Simulation summary

* the gas-phase dissociative ionization e⁻ + CHFBrI → CHFBr⁺ + I + 2 e⁻: PBE0-D3(BJ)//ωB97X-D3(BJ) thermochemical onset at 0 K 10.43 eV